Task: estimate the r2SCAN result for arsenic substituting for silicon at the (211) twin boundary in C11b MoSi$_2$ (solute swapped for a Si atom 2.0 Å from the plane of the boundary, one per 0.85 nm² of boundary area) (remark: not checked against measurements).
Answer: E$_{seg}$ vs. substitutional solute in bulk MoSi$_2$ (E$_{seg}$ < 0: segregation favored) 0.07 eV